| Compound | Space group | System | Theory | Remark | Surface formation energy [J m-2] | expt. |
|---|---|---|---|---|---|---|
| VNbC2 | P4/mmm | (110) face, thickness t = 6.5 Å | PBE | - | 1.29 | - |
| PtCu5 | C2/m | (100) surface, 5.2 Å film | MACE-MPA-0 (machine-learned potential) | - | 1.42 | - |
| Al2PAs | R3m | (11-20) face, thickness t = 9.9 Å | SevenNet-l3i5 (machine-learned potential) | - | 0.76 | - |
| rock-salt NaF | Fm-3m | (001) face, thickness t = 6.9 Å | SCAN | doubtful: it includes the strain energy of another functional's geometry | 0.40 | - |
| chalcopyrite CuInSe2 | I-42d | (110) surface, 4.1 Å film | PBEsol | - | 0.36 | - |
| HfZrTiN3 | Imm2 | (010) face, thickness t = 8.9 Å | PBEsol | - | 1.62 | - |
| RuCoSi2 | P4/mmm | (110) surface, 4.1 Å film | SevenNet-0 (machine-learned potential) | - | 1.01 | - |
| TaNbN2 | Pmm2 | (010) face, thickness t = 10.3 Å | PET-OMat-S (machine-learned potential) | - | 2.64 | - |
| zircon-type LuPO4 | - | (110) face, thickness t = 7.2 Å | PBEsol | - | 1.01 | - |
| Pt2Ni3 | C2/m | (001) face, thickness t = 8.4 Å | PET-OMat-S (machine-learned potential) | - | 2.15 | - |
| TeO3 | R-3c | (11-20) surface, 10.1 Å film | PBE | - | 1.00 | - |
| InAl2As3 | P3m1 | (11-20) face, thickness t = 8.3 Å | PET-OMAD-S (machine-learned potential) | - | 0.65 | - |
| SnWO4 | I41md | (110) face, thickness t = 4.8 Å | r2SCAN | - | -0.22 | - |
| In2GaAs2Sb | P3m1 | (11-20) face, thickness t = 8.6 Å | PBE | doubtful: it includes the strain energy of another functional's geometry | 0.30 | - |
| vacancy-ordered double perovskite Cs2PtBr6 | Fm-3m | (110) face, thickness t = 15.6 Å | r2SCAN | - | 0.13 | - |
| Zn5S2SeTe2 | Imm2 | (010) face, thickness t = 8.2 Å | Stillinger-Weber (force field) | - | 0.87 | - |
| rhombohedral GeTe | - | (11-20) face, thickness t = 10.4 Å | MACE-MPA-0 (machine-learned potential) | - | 0.31 | - |
| GaAl4P5 | I-4 | (100) face, thickness t = 17.3 Å | MS2 | doubtful: it includes the strain energy of another functional's geometry | 1.72 | - |
| PdAl2 | Fm-3m | (111) face, thickness t = 10.3 Å | PBEsol | doubtful: it includes the strain energy of another functional's geometry | 1.22 | - |
| InGaTe2 | R-3m | (11-20) face, thickness t = 6.4 Å | PET-MAD-S 1.6 (machine-learned potential) | - | 0.33 | - |
| WTiC2 | R-3m | (10-10) surface, 3.5 Å film | PBE | - | 2.64 | - |
| W2MoGeSi5 | Cm | (010) face, thickness t = 9.1 Å | PBEsol | - | 2.40 | - |
| hcp Ag | P63/mmc | (0001) surface, 12.1 Å film | EAM (force field) | - | 0.91 | Ag (Fm-3m): mean surface energy 1.14 J/m² (crystal-vapour) |
| Ni2GeSi | P21/m | (010) surface, 10.1 Å film | PBEsol | - | 1.89 | - |
| TiN | - | (110) face, thickness t = 8.9 Å | PBEsol | - | 2.95 | - |
| layered hexagonal AlN | - | (10-10) face, thickness t = 11.4 Å | r2SCAN | - | 2.09 | - |
| zinc-blende GaP | F-43m | (110) surface, 5.8 Å film | r2SCAN | - | 0.96 | surface energy 1.9 J/m² (zinc-blende, (110) face) |
| SnSiO4 | Cmmm | (010) face, thickness t = 6.4 Å | PBEsol | - | 1.07 | - |
| CaCd2As2 | P-3m1 | (11-20) surface, 4.5 Å film | PBE+D3 | doubtful: it includes the strain energy of another functional's geometry | 0.78 | - |
| Pd7Ga3 | C2/m | (010) face, thickness t = 8.2 Å | r2SCAN | doubtful: it includes the strain energy of another functional's geometry | 1.57 | - |
| zinc-blende AlAs | F-43m | (110) surface, 8.1 Å film | r2SCAN | doubtful: it includes the strain energy of another functional's geometry | 0.85 | - |
| In6P3Sb2As | Cm | (010) face, thickness t = 19.5 Å | PW91 | doubtful: it includes the strain energy of another functional's geometry | 0.40 | - |